Calculated properties

crystal & symmetry & case & method & remark & result \\
\hline
rutile TiO2 & P42/mnm & Mo on Ti's site, charge -1, spin 3/2, about D2h symmetry, nucleus: O with 3 Ti at 1.93 to 2.02 Å, 3.48 Å from the atom with the most spin, mean of 4 alike & r2SCAN on HSE06 geometries & - & Voronoi spin population of the atom 0.000 electrons \\
amorphous In-Zn oxide (In:Zn = 5:1) & - & O atom (bonded to 3 In and 1 Zn at 2.02 to 2.32 Å), defect-free, quenched sample 5 & r2SCAN with semicore states & such values missed their lab check; a learned potential made the glass & NQCC C_Q for ¹⁷O -1.74 MHz \\
interstitially incorporated Ni in amorphous Y$_2$O$_3$ & - & most stable site in each amorphous cell, cell-averaged & DD-PBE0 on r2SCAN geometries & not checked against measurements; a learned potential made the glass; charge or spin leaves the guest in some cells; an electronic state is unsure & acceptor level (0/1−) above E$_v$ 4.98 eV \\
reaction of RuCl2(CO)3 with N2H4 to form Ru(NH2NH)Cl(CO)3 and HCl in the gas phase & - & - & PBE0-D3(BJ)//ωB97X-D3(BJ) & the same calculation in ωB97M-V missed its lab check on activation energies & relative enthalpy ΔH of the singlet TS in step 1 of 2 at 298 K (separated reactants as zero) -35.5 kJ/mol \\
amorphous In-Zn oxide (In:Zn = 1:5) & - & O atom (bonded to 4 Zn at 1.95 to 2.08 Å), defect-free, quenched sample 3 & LAK on r2SCAN geometries & such values missed their lab check; a learned potential made the glass & NQCC C_Q for ¹⁷O 2.43 MHz \\
In-Ga-O in the amorphous phase (In:Ga at. ratio 3:1) & - & Ga atom (bonded to 4 O; 3.90 Å from the defect) at an O vacancy holding two H (charge +2; as one H on metal and a hydroxyl; the missing O was bonded to 3 In and 1 Ga; nearest metals In at 2.1 Å, Ga at 2.2 Å, In at 2.2 Å, In at 2.5 Å and In at 3.4 Å) & r2SCAN & such values missed their lab check; a learned potential made the glass & ⁷¹Ga NMR quadrupolar coupling parameter C_Q -15.7 MHz; electric-field-gradient (EFG) asymmetry η 0.81 \\
Cu(111) surface, no adsorbates or surface termination groups & - & reaction SiH3(NiPr2) → SiH3* + NiPr2* (dissociative adsorption), surface supercell of 0.88 nm² & RPBE//r2SCAN+rVV10 & not checked against measurements & adsorption energy before reaction (negative if bound) 1.05 eV; reaction energy ΔE, separated reactants → product 1.88 eV; reaction energy at the most stable site found, from separated reactants to product 1.67 eV \\
an extra Ag atom in silicon-rich hydrogenated amorphous silicon nitride (SiN:H) with 13% H & - & charge -1, Fermi level at mid-gap, mean over cells' lowest sites & DD-PBE0 on r2SCAN geometries & not checked against measurements; the glass is a bond-switching model & incorporation energy relative to an isolated Ag atom -0.64 eV \\
interstitial C near the SiO$_2$/4H-SiC interfaces on both polar faces (model 3) & - & 5.0 Å from the C-face 4H-SiC (000$\bar{1}$) interface (interface 2) into the amorphous SiO$_2$, (1 O + 1 Si) bonded at q = +2, (1 O + 2 Si) bonded at q = -2 & HSE06 & one site in one model; includes a wider rearrangement of the stack; this method missed its lab check & effective correlation energy U for defect charge q = 0 3.50 eV \\
reaction of ClO⁻ with Si(OH)F-Si in aqueous solution (Si-Si bond oxidation, (100)-like edge of a Si10 cage cluster capped with H) & - & 3 extra explicit H2O, [etchant] = 1 M, multistep oxidation pathway & r2SCAN-D4/SMD//B3LYP-D4 & this method missed its lab check; no saddle was found, so a constrained structure stands in for it & ΔG$_{TS1}$ relative to the sum of the isolated reactants (Si–O bond making, T = 25 °C) 24.6 kJ/mol \\
the gas-phase protolysis SiHI2NH2 + NH3 → SiI2(NH2)2 + H2 & - & - & r2SCAN-D4//ωB97X-D3(BJ) & the same calculation in ωB97M-V missed its lab check on activation energies & ΔH‡ (298 K, singlet path, vs. separated reactants) 108.6 kJ/mol \\
monoclinic HfO$_2$($\bar{1}$11) fluorinated to 18.3 F atoms/nm² & - & surface Hf atom (bonded to 3 F and 4 O, and to O of the adsorbate; 2.7 Å below the adsorbate-free surface's top heavy atom) beside adsorbed atomic O, surface concentration Γ = 0.76 nm⁻² & PBEsol ΔSCF on r2SCAN+rVV10 geometries & its lab check passed, but had no case like this; the surface is metastable, as it has a lower form; its calibration, in a metal, may not carry over; a bond of the surface opens; less sure for a transition metal in a compound & E$_B$(Hf 4f7/2) (adsorbate-free surface E$_{vac}$ = 0, calibrated to one experimental line) 24.06 eV \\